DFT results

* In3Al2P3As2 [R3m, #160]: LDA mean atomic volume 23.9 Å³ per atom